Relaxed structures from a DFT study of these cases:
- W on Ga's site near the interface of amorphous Al2O3 on amorphous InGaZnO4
- W on Ga's site with added H near the interface of amorphous Al2O3 on amorphous InGaZnO4

They can include metastable forms and reference structures, such as a clean host or a free molecule. Learned potentials proposed many of the starting structures, and made any amorphous part.

A periodic cell (Al52Ga19In20O158WZn20, charge +2, net moment 1 μB), relaxed in HSE06:
270
Lattice="11 0 0 0 11 0 0 0 25.6374" pbc="T T T"
O 7.569 9.478 0.219
O 0.262 9.925 0.219
Ga 8.301 3.746 0.297
In 2.577 3.943 0.522
O 5.681 7.188 0.591
Zn 6.936 0.248 0.688
Zn 3.557 0.568 0.702
Ga 5.688 5.307 1.027
O 9.001 5.315 1.047
In 3.575 7.513 1.044
In 9.409 9.095 1.013
In 10.97 6.143 1.124
O 1.406 7.731 1.107
O 5.854 3.244 1.173
O 3.842 5.393 1.3
O 9.083 2.669 1.601
Zn 10.985 2.903 1.63
O 0.41 0.974 1.734
O 3.115 2.205 1.718
O 3.304 9.918 1.711
Zn 1.442 9.656 1.807
O 0.952 4.478 2.151
O 5.821 0.329 2.35
O 8.792 10.604 2.432
O 9.674 7.547 2.457
Ga 5.767 2.144 2.573
O 6.401 5.578 2.799
Zn 8.485 5.801 2.893
O 4.299 7.731 3.015
Ga 10.353 0.313 3.061
Ga 2.853 2.016 3.504
Zn 8.855 2.87 3.498
O 0.388 9.74 3.466
In 4.215 9.893 3.573
O 1.05 6.694 3.683
O 7.143 2.12 3.826
Zn 4.988 4.724 3.906
Ga 10.738 7.967 3.9
O 4.604 2.697 3.95
Ga 1.324 4.856 3.957
In 6.115 7.381 4.093
In 7.355 10.944 4.059
O 9.421 4.544 4.202
Zn 2.89 7.088 4.153
O 1.592 3.003 4.327
O 6.03 9.412 4.374
O 2.943 0.452 4.497
O 10.095 1.467 4.479
O 3.217 5.175 4.561
O 8 6.912 4.847
O 2.93 8.787 5.077
Zn 1.506 10.068 5.058
O 6.301 4.264 5.423
O 8.688 10.08 5.443
Ga 5.83 2.47 5.465
Zn 0.198 2.941 5.696
O 10.673 8.172 5.694
O 6.559 0.887 5.915
O 0.869 4.906 5.897
In 8.384 5.058 5.881
O 5.232 6.925 5.932
In 9.781 0.514 6.404
In 2.811 4.163 6.433
In 8.663 8.233 6.448
Zn 2.957 0.922 6.645
Zn 0.345 6.586 6.673
O 0.771 10.723 6.725
O 4.324 2.586 6.753
In 3.861 8.147 6.839
Zn 5.754 5.364 6.98
O 9.898 2.58 7.15
O 4.212 10.362 7.136
O 1.705 2.496 7.154
O 9.444 6.356 7.257
O 1.74 7.671 7.605
In 6.489 10.745 7.584
O 7.476 4.534 7.773
O 3.953 5.309 7.753
O 7.145 8.764 7.794
Ga 0.843 9.3 7.908
O 8.523 0.46 8.093
In 8.203 2.658 8.519
Ga 4.494 2.348 8.622
O 6.243 1.835 8.697
O 10.173 9.091 8.71
In 0.403 2.821 8.787
Zn 8.737 5.623 8.912
O 4.295 8.227 8.879
Ga 3.896 10.123 8.975
O 3.421 0.972 9.176
O 2.031 9.659 9.313
Ga 4.339 5.405 9.524
In 6.329 8.122 9.622
O 9.694 4.01 9.693
Zn 2.184 7.646 9.668
O 5.7 10.317 9.707
In 9.609 10.913 9.817
O 0.276 1.068 9.865
O 6.018 6.035 9.879
O 4.291 3.58 10
O 1.546 4.046 10.052
O 8.36 7.074 10.244
Ga 9.946 8.026 10.285
O 0.375 6.925 10.371
Zn 2.003 0.328 10.497
Zn 6.401 1.039 10.486
O 8.289 1.484 10.48
O 3.274 6.392 10.644
Ga 2.84 3.367 11.174
In 0.123 5.07 11.204
Zn 7.168 5.712 11.421
O 9.876 9.524 11.391
O 3.024 9.954 11.748
O 2.375 1.749 11.848
O 6.008 8.733 11.793
Zn 4.849 10.326 11.861
In 9.074 2.552 11.977
O 5.534 1.07 12.176
Ga 3.939 6.268 12.325
O 10.865 3.363 12.383
O 8.107 4.401 12.387
O 3.266 4.546 12.555
O 5.772 6.353 12.791
O 10.248 0.844 12.911
Ga 1.033 1.467 13.038
Ga 10.584 9.895 13.089
O 0.374 5.581 13.344
O 0.749 8.376 13.302
Ga 2.466 9.199 13.296
O 3.659 7.661 13.454
O 7.968 7.776 13.491
W 6.308 8.092 13.5
Ga 6.044 1.832 13.705
O 7.899 2.072 13.806
O 1.325 10.77 13.918
O 5.892 3.628 13.984
Al 0.041 4.029 14.128
Al 7.706 4.057 14.085
Zn 4.036 4.037 14.17
O 6.157 9.841 14.203
Al 0.578 6.966 14.345
O 1.14 2.648 14.364
O 9.5 9.912 14.573
O 9.403 3.865 14.869
In 9.299 0.965 14.969
O 7.38 5.503 15.113
O 3.053 9.27 15.124
O 5.686 7.542 15.344
O 5.326 1.327 15.387
O 4.077 5.684 15.408
O 1.925 6.713 15.425
O 10.179 7.152 15.389
Al 3.591 7.524 15.361
Al 1.85 10.409 15.703
Al 6.141 10.775 15.721
O 3.156 3.395 15.831
Al 5.766 5.697 15.94
Al 9.823 8.846 15.921
O 0.682 4.303 16.027
Al 8.672 6.403 15.982
Al 1.365 2.517 16.131
Al 2.377 5.098 16.111
O 7.763 0.236 16.272
O 2.195 0.987 16.316
O 10.523 1.907 16.412
O 8.251 8.124 16.433
O 0.389 9.6 16.414
Al 4.642 2.642 16.505
Al 9.742 3.557 16.699
O 5.721 4.041 16.801
O 5.508 9.642 16.872
Al 6.58 8.171 17.02
O 8.043 2.772 17.23
O 8.903 5.132 17.209
O 3.797 7.637 17.281
O 6.572 6.345 17.46
Al 7.263 4.31 17.65
O 2.665 10.131 17.698
Al 7.844 1.12 17.823
O 2.439 5.233 17.855
Al 4.12 9.257 17.881
O 4.24 1.855 17.98
O 1.513 2.594 18.052
Al 0.908 9.55 18.148
Al 2.572 0.996 18.19
Al 2.685 6.859 18.432
O 10.289 3.495 18.499
O 1.322 7.91 18.596
O 6.435 0.507 18.671
Al 10.864 1.795 18.732
Al 1.125 4.302 18.706
O 10.187 9.085 18.713
O 0.847 0.222 18.835
O 9.307 0.812 18.756
O 6.778 8.466 18.774
O 0.085 5.723 18.949
Al 7.195 6.748 19.216
Al 9.431 5.02 19.283
O 7.466 4.686 19.362
O 8.921 6.788 19.402
Al 10.651 7.419 19.355
Al 5.061 1.447 19.541
O 4.53 9.289 19.637
Al 9.451 10.321 19.717
Al 6.355 9.93 19.837
O 3.282 0.815 19.933
O 3.465 6.706 19.991
O 1.895 4.233 20.367
O 5.936 6.34 20.385
O 0.46 1.931 20.469
O 5.953 2.756 20.474
O 7.959 10.216 20.546
Al 0.977 0.203 20.752
Al 6.132 4.575 20.825
Al 4.858 7.729 20.783
O 1.999 9.716 20.834
O 5.528 0.3 20.912
O 9.778 4.653 20.987
Al 3.711 10.369 21.005
Al 2.957 5.456 21.119
O 0.075 7.442 21.068
O 10.414 10.444 21.131
Al 1.318 2.995 21.515
O 6.217 8.752 21.455
O 4.374 4.538 21.669
Al 6.59 1.626 21.839
Al 1.625 8.165 21.797
Al 0.061 5.752 21.864
O 3.617 8.329 21.991
O 1.841 6.3 22.182
Al 7.582 9.614 22.165
O 8.243 2.333 22.258
O 7.171 4.837 22.314
Al 8.845 4.18 22.421
O 2.699 2.444 22.523
O 1.014 0.477 22.551
O 0.493 4.005 22.659
O 3.847 10.919 22.79
Al 10.6 10.261 22.902
O 6.983 0.103 23.02
Al 4.144 3.342 22.95
O 9.059 9.079 22.999
O 5.595 2.356 23.146
O 9.772 5.915 23.113
Al 2.472 0.854 23.339
O 0.764 8.877 23.28
O 5.025 6.491 23.512
Al 4.153 7.963 23.622
Al 6.561 5.779 23.695
Al 9.281 7.457 23.757
Al 5.343 10.864 23.752
Al 8.699 1.723 23.873
O 9.997 0.544 24.191
O 9.327 3.526 24.192
O 7.576 7.175 24.172
O 5.376 9.152 24.235
Al 0.108 3.942 24.341
O 4.061 3.468 24.709
O 2.845 8.097 24.762
O 2.15 0.546 24.996
Al 5.718 2.642 25.035
Al 1.046 8.413 25.006
O 6.682 4.621 25.078
O 7.503 1.97 25.179
O 1.021 5.147 25.209
O 10.281 7.669 25.209
Al 6.562 8.236 25.176
O 5.199 0.818 25.251
O 0.595 2.586 25.345
Al 0.441 0.76 25.508
